[DD-r²SCANH with spin-orbit coupling] RbCu₂TaTe₄ (space group Ama2): DD-r²SCANH direct–fundamental gap difference Eg,dir − Eg = 0.07 eV
[DD-r²SCANH with spin-orbit coupling] TlLaSe₂ (space group R-3m): DD-r²SCANH direct–fundamental gap difference Eg,dir − Eg = 0.49 eV